CsSb2Se4 in P-1 / DFT-PBEsol / first-shell Cs bond distance (max.) 4.169 Å